Computed values

crystal	space group	case	theory	remark	E_form [eV]
ZrNCl	-	V(N)^0 in a sheet, 24-atom cell, from the pure elements	revTPSS	doubtful: it includes the strain energy of another functional's geometry	3.14
YSc6AlN8	C2/m	neutral N vacancy (next to 5 Sc and 1 Y), 32-atom cell, from the pure elements	GGA-PBE	-	3.37